Simulation summary

Crystal & Symmetry & Case & experimental value & Functional & Formation energy [eV per atom] \\
\hline
L21 MgNi$_2$Sn & - & - & - & DFT-r2SCAN & -0.2 \\
Pr$_2$SnS$_5$ & Pbam, orthorhombic & - & - & DFT-r2SCAN & -1.7 \\
LaCo$_2$B$_2$C & I4/mmm, tetragonal & - & - & r2SCAN+rVV10 & -0.3 \\
Ti$_4$Al$_3$Si & P4/mmm, tetragonal & - & - & DFT-r2SCAN & -0.5 \\
TiWC2 & R3m & - & - & DFT-r2SCAN & -0.6 \\
Si$_2$PNCl$_2$ & P3, trigonal & - & - & DFT-r2SCAN & -0.9 \\
CuGe$_{16}$F$_{31}$ & P1, triclinic & - & - & r2SCAN+D4 & -2.1 \\
GeSe2 & Fdd2 & - & GeSe2 (phase not stated): formation enthalpy -90 kJ/mol (298 K) & r2SCAN+rVV10 & -0.3 \\
Ca$_2$OS & R-3m, rhombohedral & - & - & HSEsol & -2.6 \\
zinc metaborate & I-4, tetragonal & - & - & DFT-r2SCAN & -2.3 \\
CdGeN2 & I-42d & - & - & DFT-HSE06 & 0.0 \\
Ru$_3$SeS$_5$ & P2$_1$2$_1$2$_1$, orthorhombic & - & - & DFT-r2SCAN & -0.7 \\
LiGdSe2 & R-3m & - & - & r2SCAN+rVV10 & -1.9 \\
B$_3$C$_3$N$_2$ & P-6m2, hexagonal & - & - & DFT-r2SCAN & -0.6 \\
C2SF6 & Cm & no spin & - & r2SCAN+rVV10 & -1.1 \\
Ag$_{16}$Al$_8$B$_7$PSe$_{32}$ & P-4, tetragonal & - & - & r2SCANh & -0.4 \\
Y$_4$AuS$_2$ & Cmcm, orthorhombic & - & - & DFT-r2SCAN & -1.6 \\
SrAg$_2$GeS$_4$ & I222, orthorhombic & - & - & r2SCAN+rVV10 & -0.9 \\
NaY$_2$S$_3$ & Immm, orthorhombic & - & - & DFT-r2SCAN & -2.2 \\
Ti3Sb & Cmme & - & - & DFT-r2SCAN & -0.4 \\
Ti5C4As & P63/mmc & - & - & DFT-r2SCAN & -1.0 \\
RbBa$_3$Si$_4$ & Pmmn, orthorhombic & - & - & r2SCAN+rVV10 & -0.4 \\
TlCa5Co2(SeO3)8 & P2/c & - & - & r2SCAN+U & -1.7 \\
Ca$_9$ReO$_9$ & P4/nmm, tetragonal & - & - & DFT-PBEsol & -2.8 \\
Pt$_{35}$SnS$_{36}$ & Pmm2, orthorhombic & - & - & r2SCANh & -0.6 \\
pyrochlore Tm$_2$Pt$_2$O$_7$ & - & - & - & r2SCAN+rVV10 & -2.4 \\
Si$_{35}$C$_{37}$ & P-4m2, tetragonal & - & - & DFT-r2SCAN & -0.2 \\
GdGe39AsTe7Se32 & P1 & - & - & DFT-r2SCAN & -0.2 \\
KSc$_{17}$Se$_{25}$ & P1, triclinic & - & - & DFT-r2SCAN & -1.9 \\
BaCuSi & C2/m, monoclinic & - & - & DFT-r2SCAN & -0.4 \\
Gd$_3$O(CO$_3$)$_3$(OH) & R3, rhombohedral & - & - & DFT-HSE06 & -2.4 \\
Co$_6$Pt$_{18}$BP$_3$ & P4/mmm, tetragonal & - & - & DFT-r2SCAN & -0.2 \\